DFT results

1. body-centered tetragonal NbO2 in I4_1/a: DFT (r2SCAN) modulus of rigidity (G) 91.1 GPa, elastic modulus 242 GPa, Poisson's ratio ν 0.33, density 5.88 g/cm3, bulk modulus B 236 GPa, universal elastic anisotropy index 0.43 [experimental value: shear modulus = 97.7 GPa (tetragonal, 298 K, Hill average from single-crystal constants, ultrasonic pulse), Poisson's ratio = 0.319 (tetragonal, 296 K, Hill average from single-crystal constants, ultrasonic pulse), density = 5.9 g/cm³ (single crystal, 293 K), bulk modulus = 234.19 GPa (tetragonal, 296 K, isothermal, Hill average from single-crystal constants, ultrasonic pulse)]
2. orthorhombic LaY2Se3 in Immm: r²SCAN+rVV10 modulus of rigidity (G) 35.6 GPa, elastic modulus 93.5 GPa, Poisson's ratio ν 0.31, density 6.10 g/cm3, bulk modulus B 83.0 GPa, universal elastic anisotropy index 4.3
3. rhombohedral LaSc2MgPd4 in R-3m: DFT (r2SCAN) modulus of rigidity (G) 26.5 GPa, elastic modulus 71.6 GPa, Poisson's ratio ν 0.35, density 7.11 g/cm3, bulk modulus B 75.1 GPa, universal elastic anisotropy index 0.72
4. tetragonal BaPtIn3 in I4mm: DFT (r2SCAN) modulus of rigidity (G) 23.3 GPa, elastic modulus 61.9 GPa, Poisson's ratio ν 0.33, density 8.32 g/cm3, bulk modulus B 58.2 GPa, universal elastic anisotropy index 0.49
5. orthorhombic Sc2ZnN in Cmcm: DFT (r2SCAN) modulus of rigidity (G) 57.2 GPa, elastic modulus 147 GPa, Poisson's ratio ν 0.29, density 4.67 g/cm3, bulk modulus B 114 GPa, universal elastic anisotropy index 4.9
6. MgNi3F8 in R-3m: r²SCAN+U+rVV10 modulus of rigidity (G) 33.6 GPa, elastic modulus 84.3 GPa, Poisson's ratio ν 0.25, density 4.36 g/cm3, bulk modulus B 41.7 GPa, universal elastic anisotropy index 2.8
7. Ho3Co2Ge4 in C2/m: DFT (r2SCAN) modulus of rigidity (G) 61.8 GPa, elastic modulus 154 GPa, Poisson's ratio ν 0.25, density 9.05 g/cm3, bulk modulus B 101 GPa, universal elastic anisotropy index 0.53
8. tetragonal Sr2Pd3Ga4Al in P-4m2: DFT (r2SCAN) modulus of rigidity (G) 22.5 GPa, elastic modulus 61.8 GPa, Poisson's ratio ν 0.37, density 6.60 g/cm3, bulk modulus B 79.3 GPa, universal elastic anisotropy index 0.93